Crystal, Space group, Case, Theory, Work function [eV]
Y3IrNi2Al3 intermetallic, No. 189, "(10-10) surface, 12.1 Å slab", GGA-PBEsol, 3.18
palladium gallium germanide Pd8GaGe2, No. 71, "(001) surface, 17.4 Å slab", r2SCAN+SOC, 4.86
ScPd4Au5, P-1, "(001) surface, 12.1 Å film", N12, 4.67
D022-TiNi3, -, "(100) surface, 7.1 Å slab", TM, 4.48
Ca4Ag2ZnGa, R-3m, "(11-20) surface, 12.8 Å film", r²SCAN, 3.08
titanium cobalt nickel silicide TiCo2NiSi2, No. 11, "(010) surface, 7.3 Å slab", HSE, 4.51
Ir2Pt intermetallic, -, "thin (010)-oriented layer, thickness ~12 Å, Co replacing the outermost Ir atoms", GGA-PBEsol, 5.21
Mg4IrCu2 intermetallic, -, "thin (0001)-oriented layer, thickness ≈ 14 Å, indices referred to the ordered cell, In substituted for the outermost Mg", vdW-DF-cx, 4.48
Ag2In intermetallic, -, "thin (001)-oriented layer, thickness ≈ 12 Å, indexed as {0001} in the underlying hexagonal cell, Ga substituted for the outermost In", HSE, 4.35
Sc2Hf2Zr intermetallic, No. 166, "(10-11) surface, 8.2 Å slab", HSE, 3.64
gold oxide AuO, No. 15, "(001) surface, 10.2 Å slab", r2SCAN+rVV10, 5.96
Pd2Te3, -, "(10-10) film, about 11 Å thick, with S for the outermost Te", optPBE-vdW, 5.56